At the r²SCAN level, Ba2HfO4 in I4/mmm shows a theoretical density of 7.34 g cm⁻³, an energy relative to competing phases of -10 meV/atom and a cohesive energy of the solid of 6.54 eV per atom.

According to r2SCANh, orthorhombic Cu2PbTe3 in Imm2 has a theoretical density of 6.70 g cm⁻³.

At the r²SCAN level, BaMn3O6 in P21/c shows a theoretical density of 5.17 g cm⁻³, an energy relative to competing phases of 26 meV/atom and a cohesive energy of the solid of 5.20 eV per atom.

According to r²SCAN, cubic CaO6OsRa2 in Fm-3m has a theoretical density of 8.53 g cm⁻³, an energy relative to competing phases of -105 meV/atom, a cohesive energy of the solid of 5.49 eV per atom and a total density of states (TDOS) at EF of 0.54 per eV per atom.

According to r2SCAN+rVV10, Cu3InBi2 in Cmcm has a theoretical density of 10.00 g cm⁻³, an energy relative to competing phases of 110 meV/atom, a cohesive energy of the solid of 3.27 eV per atom and a total density of states (TDOS) at EF of 0.30 per eV per atom.

According to r²SCAN, tetragonal HfO3Sr in I4/mcm has a theoretical density of 7.63 g cm⁻³, an energy relative to competing phases of 7 meV/atom and a cohesive energy of the solid of 6.98 eV per atom. In the lab, HfO3Sr (perovskite) shows a density of 7.74 g/cm³ (from unit-cell volume).

At the r²SCAN level, B32 GaLi shows a theoretical density of 4.33 g cm⁻³, an energy relative to competing phases of 11 meV/atom, a cohesive energy of the solid of 2.57 eV per atom and a total density of states (TDOS) at EF of 0.08 per eV per atom.

At the r2SCAN+rVV10 level, K2UO4 in I4/mmm (no spin) shows a theoretical density of 5.15 g cm⁻³ and a cohesive energy of the solid of 5.62 eV per atom.

At the r²SCAN level, Ho4Ge3Si in Pmm2 shows a theoretical density of 8.58 g cm⁻³, an energy relative to competing phases of 5 meV/atom and a total density of states (TDOS) at EF of 0.42 per eV per atom.

At the r²SCAN level, tetragonal Co3Pd2 in I4/mmm shows a theoretical density of 10.21 g cm⁻³, an energy relative to competing phases of 32 meV/atom, a cohesive energy of the solid of 4.46 eV per atom and a total density of states (TDOS) at EF of 0.95 per eV per atom.

At the r²SCAN level, monoclinic MgN20Nb15 in Cm (non-spin-polarized) shows a theoretical density of 6.96 g cm⁻³, a cohesive energy of the solid of 6.60 eV per atom and a total density of states (TDOS) at EF of 0.124 per eV per atom.

At the r²SCAN level, orthorhombic ordered CdSe0.75S0.25 in Pmn21 shows a theoretical density of 5.34 g cm⁻³, an energy relative to competing phases of 2 meV/atom and a cohesive energy of the solid of 2.63 eV per atom.